DFT results

LAK + Landauer transport run on the CsCl-type NiAl(110) / CsCl-type RhAl(110) junction, listed from the bottom up, strained by up to 2%, close-packed rows parallel (remark: the same calculation in r2SCAN missed its lab check on sharp joins of pure metals; an idealized interface) finished: resistance–area product (RA) = 2.39 fΩ m², mode-averaged reflection probability of electrons injected from the bottom NiAl electrode = 75.4 %, mean interface reflection probability for electrons from the upper RhAl = 41.8 %, area-normalized Landauer conductance = 0.2455 ×10¹⁵ S/m²
r2SCAN+rVV10 + harmonic transition-state theory on rescaled r2SCAN geometries and vibrations run on ScAl (space group Pm-3m), Cl migration by the interstitial mechanism, under 1 bar each of HCl and H2, as if the solution stayed dilute and no compound formed (remark: not checked against measurements) finished: base-10 logarithm of the permeability in atoms per meter per second at 100 °C = -24.5, base-10 logarithm of the permeability in atoms per meter per second at 400 °C = -5.8, base-10 logarithm of the permeability in atoms per meter per second at 800 °C = 3.0
RPBE//rev-vdW-DF2 run on SiClOH adsorbed on Ru/Si-terminated CsCl-type RuSi(110) (remark: the same calculation in rev-vdW-DF2 missed its lab check) finished: reaction energy of formation from gaseous H₂O, SiH₄, HCl and H₂ = -1.91 eV
RPBE on r2SCAN+rVV10 geometries run on single Rh adatom on free-standing pristine monolayer 1H-MoS₂ under 6% biaxial tensile strain (remark: not checked against measurements; a trap on the path costs more to leave) finished: energy barrier for passing through the monolayer from the landing site = 1.49 eV
r2SCAN+rVV10 run on ZrCp(NMe2)3 adsorbed on TiN(111), with a full layer of O in the places of the next N, molecular adsorbate, areal density 0.68 nm⁻² (remark: an idealized termination; a bond of the surface opens) finished: shortest bond from adsorbate N to surface Ti = 2.03 Å, largest Δr(Zr–N) upon adsorption = 0.275 Å, largest Δr(Zr–C) upon adsorption = -0.080 Å, largest Δr(C–N) upon adsorption = 0.044 Å
rev-vdW-DF2 run on O2 adsorbed on Ir(111) precovered with 9.7 O per nm², 1.03 nm² cell (remark: the layer rearranges into a higher form than its reference, and a lower one may exist; the search may have missed a lower arrangement of the layer) finished: shortest O–Ir bond length between adsorbate and surface = 1.99 Å, oxygen–oxygen bond length in the adsorbate = 1.40 Å
rev-vdW-DF2 run on decomposition step of surface-bound cyclic CCCH₂CHCHCHCH₂CH to cyclic CCCH₂CHCHCCH₂CH plus adsorbed H on Rh(211) (remark: not checked against measurements) finished: ΔE_rxn (species adsorbed separately) = 0.36 eV
rev-vdW-DF2 run on one Ru atom on free-standing monolayer 1H-TaS2 with one S vacancy in the upper face, where it lands from below (remark: the same calculation in r2SCAN+rVV10 missed its lab check) finished: signed height from the midplane of the layer, positive above = -1.93 Å
optB88-vdW//r2SCAN+rVV10 run on non-crystalline InGaZnO₄ with 6.9 surface OH groups per square nanometer, HfCl4 adsorbed on a full inhibitor layer of (dimethylamino)trimethylsilane (bound by SiMe3(NMe2) + H* → SiC3H9* + C2H7N; 3.4 per nm²), less one molecule per cell,, cell footprint 1.16 nm² (remark: not checked against measurements; it binds more strongly between the inhibitors; one patch of a glass that a learned potential made; the slab has a lower form) finished: molecular adsorption energy, E(surface + molecule) − E(surface) − E(molecule) = -0.65 eV
r2SCAN+rVV10 run on α-cristobalite SiO2(101) with 4.9 single silanols per nm², gain peak (mostly the O-H stretch of hydrogen-bonded OH bonded to Si; the higher in wavenumber of 2 such) in the infrared difference spectrum (after less before, reacting groups only, field normal to the surface, 20 cm-1 line width) of the step O-H* + SiPh(OMe)3 → O-SiPh(OMe)2* + MeOH, 1.6 nm² cell (remark: such values missed their lab check in r2SCAN+rVV10; the product may have lower forms) finished: wave number (harmonic) = 3561 cm-1
r2SCAN+rVV10 run on amorphous carbon-doped silicon oxide (SiCOH) with a methyl/Si molar ratio of one third (represented by Si₃₀C₁₀O₅₅H₃₀), one Cl2 molecule, most stable site in a single supercell, center 2.61 Å from the nearest unperturbed host atom, shortest guest–host distance d(Cl–H) = 2.73 Å, static (remark: the glass is a bond-switching model) finished: net charge of the molecule from Bader analysis = -0.02 e, length of the intramolecular bond (r_intra) = 1.988 Å, max. glass-atom displacement = 0.38 Å, strain energy stored in the glass = 0.03 eV
r2SCAN+rVV10 run on a 4-atom W cluster on bare α-Al2O3(0001), lowest form found, unreacted with the surface (remark: this method missed its lab check) finished: per-atom dissociation energy of the supported cluster into isolated adatoms = 2.74 eV, detachment energy of one atom to an isolated adatom = 4.05 eV, E/atom above the bulk metal = 3.36 eV, binding energy per atom relative to free atoms (positive = bound) = 4.99 eV, splitting energy into 2-atom + 2-atom adsorbed clusters = 5.14 eV